Simulation summary

## CdHgZn$_{2}$Se$_{4}$ (P3m1, #156), P3m1-ordered, unlike-pair fraction 40%
PET-OMAD-S (machine-learned potential) results
V/N: 25 Å³ per atom

## Pb$_{2}$HfTiO$_{6}$ (Pmm2, #25), (001) biaxial strain, ε = +1%
r²SCAN results
remark: without LO-TO splitting
top zone-centre optical mode: 711 cm⁻¹

## MoReTe$_{4}$ (C2/m, #12), +2.4% uniaxial deformation along [010], cell otherwise fixed
optB88-vdW results
N(E) within ~0.4 eV of E$_{F}$: 0.425 states/eV per atom

## BN (Fmm2), +4.5% biaxial strain in the (010) plane
rev-vdW-DF2 results
E(ε) − E(0): 108.2 meV per atom
half-trace of the in-plane stress tensor (compression negative): 38.67 GPa

## ordered Mg$_{0.4}$Zn$_{0.6}$O (Imm2, #44)
GGA-PBEsol results
CBM effective mass: 0.24 m₀

## PtNiCo$_{2}$ (P4mm, #99), using the PtNiSi$_{2}$ cell parameters
GGA-PBEsol results
c-axis Drude plasma frequency: 6.451 eV
direction-averaged ρλ: 7.226 10⁻¹⁶ Ω m²
product of resistivity and electron mean free path in the ab plane: 8.292 10⁻¹⁶ Ω m²
ρ$_{0λ}$ along c: 5.747 10⁻¹⁶ Ω m²

## ZrPtS$_{2}$Se$_{2}$, atomically thin sheet, using the ZrSnS$_{2}$Se$_{2}$ cell parameters
GGA-PBE results
remark: doubtful
electron affinity (EA): 5.2 eV

## Al$_{3}$PAs$_{2}$ (I$\bar{4}$m2, #119)
GGA-PBE results
transverse wave speed c$_{T}$ in a polycrystalline solid: 3.625 km s⁻¹
Debye temperature from elastic constants: 424.2 K

## MnAu (Pm$\bar{3}$m, #221)
r²SCAN results
remark: not the ground state
N(E) within ~0.2 eV of E$_{F}$: 0.421 states/eV per atom
Fermi-surface average of v$_{F}$: 9.161 10⁵ m/s
spin polarization around the Fermi energy: -34.76 %
largest single-site spin moment (m$_{max}$): 4.157 μ_B
experiment: MnAu (phase not stated): ordered moment = 4.6 μB (for Mn, neutron diffraction)

## TaVSe$_{5}$ (Pm, #6), under 1.5 GPa pressure
PBE+D3(BJ) results
lattice parameter a: 6.211 Å
cell length b: 3.641 Å
c-axis lattice parameter: 7.488 Å
D$_{calc}$: 6.234 g/cm^3
mean nearest-neighbour distance: 2.375 Å
shortest Ta nearest-neighbour distance: 2.409 Å

## HfSnSe$_{4}$ (P2/m, #10)
GGA-PBEsol results
N(E) within ~0.2 eV of E$_{F}$: 0.230 states/eV per atom

## GeHf$_{2}$O$_{6}$ (C222, #21), (100) biaxial strain, ε = +2%
GGA-PBE results
theoretical lowest direct band-gap energy E$_{dir}$: 4.337 eV